Within r²SCAN, an O atom (bonded to 1 In and 2 Ga at 1.86 to 2.17 Å) in amorphous InGaZnO4 of low density (5.53 g/cm³) (defect-free, quenched sample 2) (remark: such values missed their lab check; a learned potential made the glass) is found to have a ¹⁷O quadrupolar coupling constant C_Q of 3.60 MHz and an EFG asymmetry parameter η of 0.24.